Simulation summary

* ScNbO (space group P4/nmm): r²SCAN ΔHf -2.0 eV atom⁻¹
* potassium cadmium trichloride (space group Pnma): GGA-PBE volume 27 Å³/atom
* RbCu2I3 (space group Cmcm): r2SCAN+rVV10 volumetric mass density 4.97 g/cm^3, energy above the lowest-energy combination of other phases 12 meV atom⁻¹, E_coh 2.93 eV atom⁻¹
* MgCoO2 (space group R-3m), double counting: following, kelvin: 600: PBEsol+DMFT at 600 K smaller of the magnetic-ion shares of the valence and conduction band edge states in DMFT, taken as 0 when no gap exists or a wide band sets it 90 %, DMFT lasting moment m averaged over the Co sites 2.9 Bohr magnetons
* KScS2 (space group R-3m): r2SCAN+rVV10 ΔHf -2.1 eV atom⁻¹
* Rb2PdBr5 (space group I4/mmm): HSEsol calculated band gap 1.1 eV
* Fe4B (space group P4/mbm), double counting: fixed, kelvin: 600: PBEsol+DMFT at 600 K with a fixed double counting smaller of the magnetic-ion shares of the valence and conduction band edge states in DMFT, taken as 0 when no gap exists or a wide band sets it 0.0 %
* CaSnN2 (space group Pna21), (100) slab, against: water: r²SCAN semi-local DFT ionization potential (IP) 4.52 eV, semi-local DFT electron affinity (EA) 2.72 eV
* CaPtIn4 (space group Cmcm): GGA-PBE volumetric mass density 7.88 g/cm^3, energy above the lowest-energy combination of other phases -14 meV atom⁻¹, E_coh 3.26 eV atom⁻¹, density of states at the Fermi level 0.35 per eV per atom
* Lu2TiO5 (space group Pnma): HSE ΔHf -3.5 eV atom⁻¹
* K2Pb2S3 (space group C2/c): HSE calculated band gap 2.5 eV
* Li2B2S5 (space group Cmcm): DD-r2SCANH calculated band gap 4.5 eV